Computed values

r2SCAN run on Sc3TiO6 (Ia-3) (remark: the magnetic order is undecided) finished: maximum local moment m_max = 0.67 Bohr magnetons, saturation magnetization = 0.10 T, energy change from FM to the most stable non-FM ordering = 1 meV per magnetic atom
r²SCAN+rVV10 run on Sr2CeO4 (distrontium cerium oxide) (Pbam) finished: weighted surface energy of the Wulff shape = 1.10 J/m2, percentage area of the main crystallographic form in the equilibrium habit = 31 %, Wulff shape flatness = 1.005, elongation ratio of the Wulff shape = 1.17, equilibrium crystal shape (ECS) sphericity Ψ = 0.93, 5 nm particle formation energy = -3.245 eV/atom